Computed values

r2SCAN+rVV10 predicts that K2GeO2 (space group No. 19) has a net magnetization of 0.00 μ_B/atom.

r2SCAN+rVV10 predicts that Pb3GeS4 (space group P213) has a net magnetization of 0.00 μ_B/atom.

r2SCAN+rVV10 gives Pb3SnSe3I2 (space group P3m1) a net magnetization of 0.00 μ_B/atom.

DFT (r2SCAN) predicts that BaGaSbO (space group No. 63) has a net magnetization of 0.00 μ_B/atom.

DFT (r2SCAN) predicts that SrRh2P2 (space group No. 139) has a net magnetization of 0.00 μ_B/atom.

r2SCAN+rVV10 predicts that Li2VO2N (space group No. 12) has a net magnetization of 0.00 μ_B/atom.

DFT (r2SCAN) gives Ba3CaTi4O12 (space group I4mm) a net magnetization of 0.00 μ_B/atom.

r2SCAN+rVV10 gives NaMgCl3 (space group No. 161) a net magnetization of 0.00 μ_B/atom.

DFT (r2SCAN) gives palladium monotelluride (space group No. 225) a net magnetization of 0.00 μ_B/atom.

DFT (r2SCAN) gives Sc3CuC4 (space group No. 71) a net magnetization of 0.00 μ_B/atom.

hybrid DFT (HSE06) predicts that Pt7Sn3Se12 (space group No. 156) has a net magnetization of 0.00 μ_B/atom.

r2SCAN+rVV10 predicts that Na4ZnP2 (space group R-3m) has a net magnetization of 0.00 μ_B/atom.

optB86b-vdW gives SbSeCl (space group No. 62) a net magnetization of 0.00 μ_B/atom.

r2SCAN+rVV10 predicts that Tl2BaIn2I6 (space group I4/mmm) has a net magnetization of 0.00 μ_B/atom.

r2SCAN+rVV10 predicts that NaScIn2Cl6 (space group Fm-3m) has a net magnetization of 0.00 μ_B/atom.

r2SCAN+rVV10 gives Bi3Te2Cl5 (space group No. 143) a net magnetization of 0.00 μ_B/atom.